Formula  Space group  System  Theory  Remark  Result
F6PbRe  R-3  neutral F self-interstitial (F_{i}), 32-atom simulation cell  GGA-PBEsol  -  total magnetization of the cell 11 Bohr magnetons; maximum local spin moment 1.564 Bohr magnetons
rock-salt CrN  Fm-3m  Na substituting for Cr, 1 in 16  DFT-LDA  not the ground state; doubtful  total magnetization of the cell 21.56 Bohr magnetons